Within r²SCAN, Sc diffusion in bulk Al (remark: this method missed its lab check) is found to have an energy of the substitutional Sc above the most stable state of Sc there of 0.00 eV and an energy of the pair of substitutional Sc and a vacancy on Al sites above the most stable state of Sc there of 0.65 eV.